First-principles data

the intermetallic Fe2TiAl(331) surface (Fm-3m) was studied in r2SCAN, where its surface energy σ equals 2.25 J/m^2.
Within r²SCAN+rVV10, the (301) surface plane of potassium mercury tin telluride (K2HgSnTe4) (I-42m) is found to have a surface energy σ of 0.39 J/m^2.